Simulation summary

At the detailed balance with unit sticking on optB88-vdW//rev-vdW-DF2 level, chd adsorbed on Mo(111) (chd: 1,3-cyclohexadiene) (remark: the same calculation in rev-vdW-DF2 missed its lab check on binding energies) shows a desorption rate constant at 200 °C, log10(k/s⁻¹) of -7.5, a desorption rate constant at 300 °C, log10(k/s⁻¹) of -3.0 and a desorption rate constant at 400 °C, log10(k/s⁻¹) of 0.1.